DFT results

Within r²SCAN, the O impurity in a Σ7 [-111](321) symmetric tilt boundary of BCC W (interstitial, 2.66 solute atoms per nm²) is found to have a shortest O-W contact of 2.03 Å, a Bader charge q_B of the O impurity of -1.26 e and a segregation-induced normal expansion of the grain boundary, relative to the undecorated boundary of 0.19 Å.